DFT results

The Ru_Co + O_i defect complex in cubic Co (Fm-3m) (108-site supercell, 3.97 Å apart, sharing 1 host neighbour, O beside 6 Co, parallel moments) was studied in DFT-r2SCAN, where its shortest O-Co distance equals 1.92 Å.